## Al6Re (No. 63)
RPBE results
remark: not checked against measurements
Fermi surface area (both spin channels included): 10.2 Å⁻²
mean Fermi velocity v_F: 5.59 ×10⁵ m/s
electronic density of states at the Fermi energy, N(E_F): 0.217 states/(eV atom)